Calculated properties

r²SCAN predicts that CaAl2SiO6 (space group P21/c) has an ε_elec from r2SCAN of 2.98.
r²SCAN predicts that PbCa2O4 (space group Pbam) has an ε_elec from r2SCAN of 4.27.
r²SCAN predicts that Ba2NH (space group R-3m) has an ε_elec from r2SCAN of 6.09.
r²SCAN gives antifluorite K2S an ε_elec from r2SCAN of 2.92.
r²SCAN gives vacancy-ordered double perovskite Cs2HfBr6 (space group Fm-3m) an ε_elec from r2SCAN of 3.19.
r²SCAN predicts that YLu4La3O12 (space group Pm) has an ε_elec from r2SCAN of 4.31.
r²SCAN gives Sr2H5N (space group Imm2) an ε_elec from r2SCAN of 2.61.
r²SCAN gives LaTlSe2 (space group P63/mmc) an ε_elec from r2SCAN of 7.08.
r²SCAN gives Bi3TlO4Br4 (space group Amm2) an ε_elec from r2SCAN of 6.51.
r²SCAN predicts that BiKF4 (space group I41/amd) has an ε_elec from r2SCAN of 2.67.
r²SCAN predicts that SnP2Se2S4 (space group P1) has an ε_elec from r2SCAN of 7.44.
r²SCAN gives SnGaCuSe4 (space group I-4) an ε_elec from r2SCAN of 9.21.
r²SCAN gives ZnAl2Se4 (space group I-4) an ε_elec from r2SCAN of 5.71.
r²SCAN gives monoclinic TaInO4 an ε_elec from r2SCAN of 4.49.
r²SCAN gives KBO2 (space group R-3c) an ε_elec from r2SCAN of 2.32.
r²SCAN predicts that LiAs4O6Cl (space group R-3m) has an ε_elec from r2SCAN of 3.83.
r²SCAN gives MgZn3Te4 (space group I-42m) an ε_elec from r2SCAN of 7.00.
r²SCAN predicts that NaInTe2 (space group I-42d) has an ε_elec from r2SCAN of 5.73.
r²SCAN gives GaLiNa2P2 (space group P-4m2) an ε_elec from r2SCAN of 7.60.
r²SCAN predicts that ZnP2O6 (space group C2) has an ε_elec from r2SCAN of 2.54.
r²SCAN gives Ba3SiO3 (space group Cmcm) an ε_elec from r2SCAN of 6.62.
r²SCAN gives β-NaFeO2-type InLiS2 an ε_elec from r2SCAN of 4.62.
r²SCAN gives half-Heusler ZnLiAs an ε_elec from r2SCAN of 10.35.
r²SCAN predicts that BeK3H5 (space group I4/mcm) has an ε_elec from r2SCAN of 2.67.